Computed values

With HSE06 hybrid DFT, we obtain for a nickel substitutional (site 2 of 2) in 4H-Ge (1 in 32) a theoretical E_gap (HOMO-LUMO) of 0.000 eV.
Calculations on an aluminum-for-silicon substitution in TiRuSi (Pnma, orthorhombic) (1 in 8) with optB88-vdW (remark: doubtful: it includes the strain energy of another functional's geometry) yield an energy of substitution of 0.80 eV.
With HISS, we obtain for the (110) surface of K3NbO2S2 (Fmm2) (13.7 Å film) (remark: doubtful: it includes the strain energy of another functional's geometry) a surface formation energy of 0.26 J m⁻².
Calculations on a neutral phosphorus vacancy defect (next to 1 Hf and 8 Ti) in ordered Hf0.5Ti1.5P (I4mm, tetragonal) (30-atom cell) with GGA-PBEsol yield a density of electronic states g(E) within roughly 0.4 eV on either side of the Fermi level of 0.692 states/eV per atom.
With r2SCAN meta-GGA, we obtain for AuSn5P4 (I4/mmm, tetragonal) an E_f of -0.01 eV per atom.
Calculations on a neutral germanium vacancy defect in Sr3Ga3Ge2TaO14 (P321, trigonal) (46-atom cell, from the pure elements) with GAM (remark: doubtful: it includes the strain energy of another functional's geometry) yield an E_f of 10.13 eV.
With r2SCAN meta-GGA, we obtain for a (010)-cut slab of NaGaO2 (about 7 Å thick, with Cu for the outermost Na) a theoretical VBM–CBM gap of 1.90 eV.
Calculations on a niobium-for-zinc substitution in orthorhombic ZnGeN2 (Pna21, orthorhombic) (1 in 8) with GGA-PBEsol (remark: doubtful: the moment doesn't fit the electron count, so bands are partly filled on this k-mesh) yield a cell spin magnetic moment of 1.819 μB and a highest spin moment of any atom of 0.860 μB.
Calculations on a neutral sulfur vacancy defect (site 2 of 2) in SrAl2S4 (Cccm, orthorhombic) (28-atom cell, from the pure elements) with r2SCAN meta-GGA yield an E_f of 4.05 eV.
With r²SCAN+D3(BJ), we obtain for a nitrogen-for-carbon substitution in Ta2CSeTe (P3m1, trigonal) (1 in 7) an energy of substitution of -0.46 eV.
Calculations on Bi2STeI2 (Pm, monoclinic) with PET-OMat-S+D3(BJ) (machine-learned potential) yield a Voigt–Reuss–Hill shear modulus of 8.39 GPa, a VRH Young's modulus of 21.70 GPa and a Poisson's ratio from the Hill-averaged bulk and shear moduli of 0.294.
With GGA-PBEsol, we obtain for the FePt2Ga (100) surface (I4/mmm, tetragonal) (5.8 Å film) a density of electronic states g(E) within roughly 0.2 eV on either side of the Fermi level of 0.744 states/eV per atom, a spin polarization P close to the Fermi level of -54.40 % and a highest spin moment of any atom of 3.159 μB.
Calculations on a gallium-for-tin substitution in SnPtSe4 (P-3m1, trigonal) (1 in 4) with PET-OMAD-S (machine-learned potential) (remark: doubtful: it includes the strain energy of another functional's geometry) yield an energy of substitution of -0.07 eV.
With HSE06 hybrid DFT, we obtain for a platinum-for-copper substitution in TiCu2Ga (Fm-3m, cubic) (1 in 16) a density of electronic states g(E) within roughly 0.4 eV on either side of the Fermi level of 0.285 states/eV per atom.
With HSE12s, we obtain for a platinum-for-nickel substitution in Rh3Ni (Pm-3m, cubic) (1 in 8) a density of electronic states g(E) within roughly 0.4 eV on either side of the Fermi level of 0.431 states/eV per atom, a spin polarization P close to the Fermi level of -51.01 % and a highest spin moment of any atom of 1.535 μB.
Calculations on the (110) surface of MgZrNi2 (Fm-3m) (4.4 Å film) with GGA-PBEsol yield a surface formation energy of 1.59 J m⁻².
Calculations on TaNbIn (I4mm, tetragonal) with r2SCAN meta-GGA yield a lattice constant a of 3.495 angstrom, a cell length c of 9.450 angstrom, a density of 11.18 g/cm³, an average nearest-neighbor distance ⟨d_NN⟩ of 2.868 angstrom and a smallest interatomic separation of 2.802 angstrom.
With DFT-LDA, we obtain for I substituting for S (site 2 of 3) in Ag3PS4 (Pmn21) (1 in 16) a cell spin magnetic moment of 0.960 μB and a highest spin moment of any atom of 0.167 μB.
With GGA-PBEsol, we obtain for a silver-for-gold substitution (site 1 of 3) in Ca3Au4 (R-3, rhombohedral) (1 in 16) a density of electronic states g(E) within roughly 0.4 eV on either side of the Fermi level of 0.433 states/eV per atom.
Calculations on the KSrBi (10-10) surface (P63/mmc, hexagonal) (20.4 Å film) with r2SCAN meta-GGA yield a work function of 3.66 eV.
Calculations on TaNbO5 (Cm, monoclinic) with AM05 yield a B_0 of 75 GPa.
Calculations on Mn2HfSnO6 (R3, rhombohedral) with HISS yield a theoretical widest band gap in the vicinity of the Fermi level of 4.588 eV, a theoretical E_gap (HOMO-LUMO) of 4.588 eV and a highest spin moment of any atom of 4.388 μB.
Calculations on Th2CuAgAs2O2 (P-4m2) with MS1 (remark: doubtful: it includes the strain energy of another functional's geometry) yield a mixing energy relative to ThCuAsO and ThAgAsO in the P4/nmm structure of 22.19 meV per atom.
Calculations on a titanium-for-iridium substitution (site 1 of 2) in TaIr (Pmma, orthorhombic) (1 in 12) with OFR2 yield a density of electronic states g(E) within roughly 0.4 eV on either side of the Fermi level of 0.789 states/eV per atom.